Crystal  System  Functional  Remark  QCC C_Q for In-115 [MHz]  EFG asymmetry parameter η
am-InGaZnO4  In atom (with a share of the trapped electrons; neighbours O at 2.08, 2.21, 2.29 and 2.58 Å; nearest metal Ga at 2.59 Å; 3.55 Å from the defect) at interstitial H (charge -1; as a hydroxyl; nearest metals Zn at 2.4 Å, Zn at 2.5 Å, Ga at 2.5 Å, Ga at 2.5 Å and In at 2.8 Å)  LAK on r2SCAN geometries  such values missed their lab check, which had only other elements; a learned potential made the glass; metals trap two of the electrons, and in HSE06 such forms are almost never as stable as charge +1  -488  0.57